Calculated properties

## Nb3Al2C in P4132, Cr-for-Nb substitution, 8.33% Cr substitution
WC results
remark: doubtful: the moment doesn't fit the electron count, so bands are partly filled on this k-mesh
net spin moment of the cell: 1.239 μB
largest spin moment on one atom: 1.703 μB

## beta1-K2UF6
r2SCAN results
formation energy: -3.67 eV/atom

## K2PbHgCl6 in R3, Rb-for-K substitution (site 2 of 2), 1 in every 6 substituted
PET-OMat-S (machine-learned potential) results
substitution energy: -0.02 eV

## CaZnSbH(11-20) surface in R3m, 4.3-Å-thick slab
HSE06 results
surface energy: 0.45 J/m2